Computed values

near-interface O vacancy at SiO2 on fully relaxed Si0.25Ge0.75(001), distance to interface 1 = 4.0 Å, in a-SiO2, Si coordination number 2 by DFT-r2SCAN (remark: one site in one model; one charge is only metastable; the same calculation in HSE06 missed its lab check) => Fermi level position above the Si0.25Ge0.75 VBM where the stable charge state changes between +1 and 0 -2.93 eV